DFT results

[r2SCAN+rVV10] H/Si(001)-(2×1) (fully covered apart from the reacting sites), band of the Si-B stretch of BH2 bonded to two Si (one mode per cell) at the reacting site after the step BH3(g) → BH2* + H* (at neighbouring atoms of two dimers in one row (bare Si and bare Si)), 2.4 nm² cell (remark: the product may have lower forms): ω_harm = 724 cm⁻¹, harmonic band position after H → D exchange = 665 cm⁻¹
[r2SCAN+rVV10] α-cristobalite SiO2(101) slab bearing 4.9 single silanols (≡Si-OH) per square nanometer of surface, band of the symmetric Ru-C stretch of CH bonded to two C and Ru (mixed with the skeletal bend at Ru bonded to seven C and O; one mode per cell) at the reacting site after the step O-H* + RuCpEt(CO)2 → O-Ru(C5H5)(CO)2* + C2H6, 1.6 nm² cell (remark: such values missed their lab check in r2SCAN+rVV10; the product may have lower forms; less sure, as it couples to atoms that were held): ω_harm = 311 cm⁻¹, harmonic band position after H → D exchange = 295 cm⁻¹
[HSE06 at r2SCAN's lattice] cubic gallium arsenide, Ga on the As site next to substitutional C on the As site, charge +1, Cs symmetry, local vibrational mode: the 2nd highest of 3 (remark: the structure may be metastable in r2SCAN; the ground state's spin is unsure): harmonic vibrational frequency (64-site supercell, single k-point) = 590 cm⁻¹
[rev-vdW-DF2] β-Si3N4(0001) (OH: 6.0 nm⁻², NH: 6.0 nm⁻²), band of the O-H stretch of hydrogen-bonded OH bonded to Si (the lower in wavenumber of 2 such; one mode per cell) at the reacting site after the step O-H* + Hf(NMe2)4 → O-Hf(NMe2)3* + HNMe2, 1.5 nm² cell (remark: such values missed their lab check in r2SCAN+rVV10; the product may have lower forms): ω_harm = 3274 cm⁻¹
[PBEsol at r2SCAN's lattice] wurtzite gallium nitride, missing N atom next to substitutional P on the N site, charge +3, Cs symmetry, local vibrational mode: the 2nd highest of 3, in a phonon gap (remark: its lab check passed, but had no case like this): harmonic vibrational wavenumber = 416 cm⁻¹
[r2SCAN+rVV10] clean Mo(110) surface, band of the up-and-down vibration of H bonded to three Mo (mixed with the in-plane vibration of H bonded to three Mo; one mode per cell) at the reacting site after the step Et* → CH2=CH2* + H* (earlier: Et is adsorbed alone), 1.1 nm² cell (remark: such values missed their lab check in r2SCAN+rVV10; the product may have lower forms): ω_harm = 1188 cm⁻¹, harmonic band position after H → D exchange = 840 cm⁻¹
[rev-vdW-DF2] hydroxylated monoclinic HfO2(-111), with 2.3 terminal OH and 2.3 bridging OH per nm², band of the symmetric C-H stretch of CH3 bonded to C (one mode per cell) at the reacting site after the step O-H* + Ru(EtCp)(dmpd) → O-Ru(EtCp)* + Hdmpd (dmpd = 2,4-dimethylpentadienyl), 1.3 nm² cell (remark: such values missed their lab check in r2SCAN+rVV10; the product may have lower forms): ω_harm = 2930 cm⁻¹
[r2SCAN+rVV10] chlorinated α-Al2O3(0001), with 5.1 terminal Cl and 5.1 bridging OH per nm², band of the bend of OH bonded to three Al (mixed with the antisymmetric Al-O stretch of OH bonded to three Al; the lower in wavenumber of 2 such; 7 modes per cell), 1.4 nm² cell (remark: such values missed their lab check in r2SCAN+rVV10; less sure, as it couples to atoms that were held): intensity-weighted band centre (harmonic) = 705 cm⁻¹, harmonic band position after H → D exchange = 623 cm⁻¹
[PBEsol] clean Ru(0001) surface, band of the skeletal bend at CH bonded to two C and two Ru (mixed with the skeletal bend at CH bonded to two C and Ru; Ru-C stretch of CH bonded to two C and Ru; one mode per cell) at the reacting site after the step RuCp2 → Ru(C5H5)* + C5H5*, 1.0 nm² cell (remark: such values missed their lab check in r2SCAN+rVV10; the product may have lower forms): ω_harm = 594 cm⁻¹
[r2SCAN] hexagonal lanthanum oxide, interstitial H atom next to substitutional Si on the La site, charge +2, C1 but nearly Cs symmetry, local vibrational mode: the 2nd highest of 7 (remark: its lab check passed, but had no case like this; may depend on the cell's size and k-points): harmonic vibrational wavenumber = 880 cm⁻¹, harmonic wavenumber with deuterium substituted for the hydrogen atom of the defect = 878 cm⁻¹, harmonic wavenumber for ²⁸Si → ³⁰Si isotopic substitution at the Si atom of the defect = 867 cm⁻¹
[PBEsol] a-InGaZnO4 (6.9 OH/nm²), band of the bend of OH bonded to Ga and In (the higher in wavenumber of 2 such; one mode per cell) at the reacting site after the step O-H* + HfCl4 → O-HfCl3* + HCl, 1.2 nm² cell (remark: such values missed their lab check in r2SCAN+rVV10; one small patch, and a learned potential made the glass; the product may have lower forms): ω_harm = 1124 cm⁻¹
[rev-vdW-DF2] clean Ir(111) surface, band of the skeletal bend at N bonded to two C and two Ir (mixed with the antisymmetric Ir-N stretch of N bonded to two C and two Ir; skeletal bend at Ir bonded to 9 Ir and N; the 2nd highest in wavenumber of 3 such; one mode per cell) at the reacting site before the step NMe2* + H* → HNMe2 (earlier: HNMe2 dissociates at a bond to H), 1.0 nm² cell (remark: such values missed their lab check in r2SCAN+rVV10): ω_harm = 435 cm⁻¹